RPBE//rev-vdW-DF2 run on Al(C2H5)2 + RhF6 → Al(C2H5)2F + RhF5 reaction with all species adsorbed on Al/Rh-terminated RhAl(110) (remark: this method puts whole depositions too far uphill) finished: reaction energy with each species adsorbed separately = -3.95 eV